MoBr2 on Br/Mo(110) at an Br precoverage of 6.2 atoms/nm², slab area 1.12 × 10⁻¹⁴ cm² per cell
functional: optB88-vdW//rev-vdW-DF2
remark: the same calculation in rev-vdW-DF2 missed its lab check on clean surfaces
E_form (ref. Mo(s), HBr(g), H2(g)): -1.47 eV
change in adsorption energy relative to the clean surface (positive = weaker binding): 1.94 eV

step Al(CH3)2* + CuCl* → Al(CH3)2Cl* + Cu* on θ-CuAl2(101) terminated by Al/Cu
functional: r2SCAN+rVV10//rev-vdW-DF2
remark: this method puts whole depositions too far uphill
energy of reaction with all species adsorbed separately: -0.28 eV

adsorbate-free Pt(111), reaction Ni(CO)4 → Ni(CO)3* + CO* (dissociative adsorption), slab model with a 1.07 nm² lateral cell
functional: RPBE//r2SCAN+rVV10
remark: not checked against measurements; its electronic state is in doubt
pre-reaction adsorption energy, negative when bound: -1.19 eV
reaction energy relative to the separated reactants: -1.52 eV
E_rxn at the most stable site found (product vs. separated reactants): -1.59 eV

clean Si-Co-Si trilayer-terminated CoSi2(111), C atom (bonded to 3 H and N; C-N 1.44 Å) of intact adsorbed Al(NMe2)3, at a coverage of 0.91/nm²
functional: r2SCAN on r2SCAN+rVV10 geometries
remark: the hole is probably overscreened in this small cell
q_Bader(C) with the core hole (hole charge included): -0.74 e
increase in the adsorbate's Bader electron population with the core hole (an overestimate of the charge transfer): 0.38